Calculated properties

Q: What does DFT (r2SCAN) give for a tellurium–magnesium defect pair (Te$_{\mathrm{As}}$–Mg$_{\mathrm{Ga}}$) in gallium(III) arsenide (GaAs) (charge 0, atom: As with 3 Ga at 2.42 to 2.43 Å and 1 Mg at 2.51 Å, 2.5 Å from the defect)?
A: The ground-state Bader charge of As is -0.95 e and the Δq$_{Bader}$(As) relative to the pristine bulk is -0.28 e.